First-principles data

Compound & Case & Functional & Remark & Shortest pseudocubic lattice parameter [Å] & Second-longest pseudocubic lattice parameter [Å] & Largest pseudocubic lattice parameter [Å] \\
\hline
antipolar o-Hf0.5Zr0.5O2 (Pbca) & epitaxial constraint: polar phase (111), biaxial strain -3%, orientation of lowest energy for this phase, 1 SQS, Hf16Zr16O64 & DFT-r2SCAN & not checked against measurements & 4.978 & 5.028 & 5.192 \\